According to r2SCAN meta-GGA, C_N (site 2 of 4) in titanium nitride (Ti8N5) [P-4m2] (1 in 10) has a unit cell dimension a of 4.195 Å, a unit-cell edge length c of 8.630 Å, an average distance from the dopant site to its 6 nearest neighbors of 2.112 Å and an atomic volume change ΔΩ/Ω0 of 0.762 %.
At the GGA-PBE level, Si_Al in WZ AlAs (6.25% Si) shows a unit cell dimension a of 4.048 Å, a unit-cell edge length c of 6.644 Å, an average distance from the dopant site to its 4 nearest neighbors of 2.468 Å and an atomic volume change ΔΩ/Ω0 of -0.042 %.
At the GGA-PBE level, ordered W0.5Mo0.5O3 [P4mm] shows a unit cell dimension a of 5.312 Å and a unit-cell edge length c of 4.085 Å.
At the GGA-PBE level, ZnMgSSe [P3m1] shows a unit cell dimension a of 4.054 Å, a unit-cell edge length c of 6.583 Å, a density of 3.557 g/cc, an avg. NN distance rNN of 2.419 Å and a minimum interatomic distance of 2.364 Å.
At the GGA-PBEsol level, Cl_S (site 2 of 2) in alpha-NaS (16.7% Cl) shows a unit cell dimension a of 7.478 Å, a unit-cell edge length c of 5.497 Å, a mean dopant–nearest-neighbour distance of 2.748 Å and an atomic volume change ΔΩ/Ω0 of 1.319 %.
At the GGA-PBEsol level, Si substituting for Al (site 1 of 3) in GaAl3O6 [R3] (1 in 12) shows a unit cell dimension a of 4.851 Å, a unit-cell edge length c of 13.16 Å, an average distance from the dopant site to its 6 nearest neighbors of 1.828 Å and an atomic volume change ΔΩ/Ω0 of 1.096 %.
At the GGA-PBEsol level, intermetallic CoAl [C2/m] shows a unit cell dimension a of 8.809 Å, a lattice constant b of 2.724 Å, a unit-cell edge length c of 4.098 Å, a density of 6.130 g/cc, an avg. NN distance rNN of 2.449 Å and a lattice angle β of the conventional cell of 108.8 degrees. Experiment gives CoAl (B2, Pm-3m) a density of 6.14 g/cm³ (from lattice parameters).
At the GGA-PBEsol level, CsCNO [Pnma] shows a unit cell dimension a of 7.787 Å, a lattice constant b of 6.421 Å, a unit-cell edge length c of 7.479 Å, a density of 3.107 g/cc, an avg. NN distance rNN of 1.677 Å and a minimum interatomic distance of 1.200 Å.
At the PBE+D3(BJ) level, Fe_Ga (site 4 of 4) in ordered GaSe0.75S0.25 [P3m1] (under +2% of biaxial strain in the (0001) plane, 1 in 16) shows a unit cell dimension a of 3.813 Å, a unit-cell edge length c of 15.32 Å, an average distance from the dopant site to its 4 nearest neighbors of 2.382 Å and an atomic volume change ΔΩ/Ω0 of -1.438 %.
According to GGA-PBE, Si_Al (site 2 of 2) in aluminum gallium phosphide (Al2GaP3) [P3m1] (1 in 8) has a unit cell dimension a of 3.889 Å, a unit-cell edge length c of 9.453 Å, an average distance from the dopant site to its 4 nearest neighbors of 2.317 Å and an atomic volume change ΔΩ/Ω0 of -1.081 %.
According to GGA-PBE, ordered SnS0.5Se0.5 [Pmn2_1] has a unit cell dimension a of 4.105 Å, a lattice constant b of 11.63 Å, a unit-cell edge length c of 4.520 Å, a density of 5.361 g/cc, an avg. NN distance rNN of 2.713 Å and a minimum interatomic distance of 2.639 Å.
According to PBE+D3(BJ), Ge substituting for Sb (site 3 of 3) in BiSb3S3Te3 [Cm] (1 in 9) has a unit cell dimension a of 7.037 Å, a lattice constant b of 4.085 Å, a unit-cell edge length c of 19.23 Å, an average distance from the dopant site to its 3 nearest neighbors of 2.639 Å and an atomic volume change ΔΩ/Ω0 of -1.638 %.